With r²SCAN, we obtain for MnAuGa in Immm a number of electrons in occupied 3d states per Mn atom of 5.5, an occupied Mn 3d band center relative to the Fermi level of -3.48 eV, a number of electrons in occupied 5d states per Au atom of 9.6, an occupied Au 5d band center relative to the Fermi level of -5.54 eV, a number of electrons in occupied 4s states per Ga atom of 1.3 and an occupied Ga 4s band center relative to the Fermi level of -7.19 eV.